Computed values

r2SCAN+rVV10//rev-vdW-DF2 run on MoCl2 adsorbed on Mo(111) (remark: the same calculation in rev-vdW-DF2 missed its lab check; some starts fell apart, so it may be short-lived) finished: formation energy w.r.t. Mo(s) + HCl(g) + H2(g) = -4.51 eV
r2SCAN+rVV10//rev-vdW-DF2 run on cyclo-C(CH3)CH2CH2CH2CH2_ads at the Ir(211) surface (remark: the same calculation in rev-vdW-DF2 missed its lab check) finished: ΔE_form (ref. CH4(g) and H2(g)) = 3.49 eV
optB88-vdW//rev-vdW-DF2 run on CH2/Ru(0001) with 1.9 EtCp nm⁻² preadsorbed, lateral cell area: 1.59 nm² (remark: the same calculation in rev-vdW-DF2 missed its lab check on clean surfaces) finished: ΔE_form (ref. CH4(g) and H2(g)) = 0.60 eV
optB88-vdW//rev-vdW-DF2 run on CH3CH(CH3)NC(CH3)N/CoAl(110) with mixed Al/Co termination (remark: the same calculation in rev-vdW-DF2 missed its lab check) finished: ΔEf (vs. CH4(g), NH3(g), H2(g)) = 2.96 eV
r2SCAN+rVV10//rev-vdW-DF2 run on SiH3 on Si-precovered Rh(111) (9.9 Si/nm²), lateral cell area: 1.01 nm² (remark: the same calculation in rev-vdW-DF2 missed its lab check on clean surfaces; the slab's lower magnetic state isn't used) finished: ΔE_form (ref. SiH4(g) and H2(g)) = -0.95 eV
HSE06 (relaxed in HSE06) run on O-site N dopant in amorphous InGaZnO (In/Ga/Zn = 1/1/2), O site originally coordinated by two Ga (1.86, 1.88 Å) and one Zn (1.99 Å), Fermi level at the CBM, referenced to ½N2 and ½O2 (remark: a learned potential made the glass; not checked against measurements, and a related check on crystals missed; one site in one model) finished: defect formation energy, q = 0 = 4.48 eV, defect formation energy, q = -1 = 3.67 eV
r²SCAN run on one Cl atom replacing one O atom in amorphous In-Zn oxide (In:Zn atomic ratio 5:1), at an O site originally bonded to Zn at 2.04 Å, In at 2.27 Å, In at 2.32 Å, In at 2.43 Å, In at 2.53 Å, Fermi level at the conduction band minimum, against ½Cl2 and ½O2 (remark: a learned potential made the glass; not checked against measurements; one site in one model; in a larger cell the conduction band may take its electrons) finished: defect formation energy, q = -1 = 3.50 eV
HISS run on hole-induced peroxide defect (self-trapped holes, net charge +2) in amorphous In-Ga-Zn oxide of atomic ratio In:Ga:Zn = 3:1:2, on atoms within a few Å of an O site at the top of the valence band, originally bonded to Ga at 1.86 Å, Zn at 1.98 Å, Zn at 2.16 Å, In at 2.21 Å, Fermi level at the conduction band minimum, against the perfect film (remark: a learned potential made the glass; not checked against measurements, and a related check on crystals missed; one site in one model) finished: defect formation energy, q = +2 = 3.32 eV
DD-PBE0 run on one H2O inserted into the amorphous In2O3 network as either an intact molecule or a pair of hydroxyls, at a site beside a void where it rests at charge 0 as two hydroxyls, with O bonded to In at 2.14 Å, In at 2.21 Å, In at 2.64 Å, and O bonded to In at 2.25 Å, In at 2.29 Å, In at 2.30 Å, Fermi level at the conduction band minimum, against water vapour (remark: a learned potential made the glass; not checked against measurements, and a related check on crystals missed; without dispersion; one site in one model; includes a lasting rearrangement of the glass) finished: defect formation energy, q = 0 = -1.37 eV
r²SCAN run on F on O's site in amorphous InGaZnO4 (cooled at 3 K/ps), at an O site originally bonded to Ga at 1.89 Å, Ga at 1.89 Å, Ga at 1.92 Å, Fermi level at the conduction band minimum, against ½F2 and ½O2 (remark: a learned potential made the glass; not checked against measurements; one site in one model; in a larger cell the conduction band may take its electrons; includes a lasting rearrangement of the glass) finished: defect formation energy, q = -1 = 0.45 eV
rev-vdW-DF2 run on CH2CHCH adsorbed on Si-terminated MnP-type RhSi(011) (axes b < a < c) (remark: this method missed its lab check) finished: ΔE_form (ref. CH4(g) and H2(g)) = 2.56 eV
HSE06 run on N on O's site in amorphous In-Zn oxide (In:Zn = 1:1), at an O site originally bonded to Zn at 1.93 Å, In at 2.11 Å, In at 2.13 Å, In at 2.62 Å, Fermi level at the conduction band minimum, against ½N2 and ½O2 (remark: a learned potential made the glass; not checked against measurements, and a related check on crystals missed; a single hole may be bound too weakly; one site in one model) finished: defect formation energy, q = 0 = 4.64 eV
optB88-vdW//rev-vdW-DF2 run on Al(C2H5)3Br adsorbed on Al-terminated Al3Ti(110) (remark: the same calculation in rev-vdW-DF2 missed its lab check) finished: formation energy relative to Al(s), HBr(g), CH4(g) and H2(g) = 1.52 eV
RPBE//rev-vdW-DF2 run on H adatom on Ni/Si-terminated NiSi(111) at an initial Si adatom coverage of 13.0 nm⁻², lateral cell area: 1.54 nm² (remark: the same calculation in rev-vdW-DF2 missed its lab check on clean surfaces; the search may have missed a lower arrangement of the layer) finished: ΔEf (vs. H2(g)) = -0.47 eV
optB88-vdW//rev-vdW-DF2 run on MoCp adsorbed on Si-terminated hexagonal MoSi2(10-11) (remark: the same calculation in rev-vdW-DF2 missed its lab check) finished: formation energy w.r.t. Mo(s) + CH4(g) + H2(g) = 4.26 eV
r2SCAN+rVV10//rev-vdW-DF2 run on surface-bound Ta((CH3)3CN) on TaSi2 (10-12), Si-terminated (remark: the same calculation in rev-vdW-DF2 missed its lab check) finished: formation energy relative to Ta(s), CH4(g), NH3(g) and H2(g) = 1.87 eV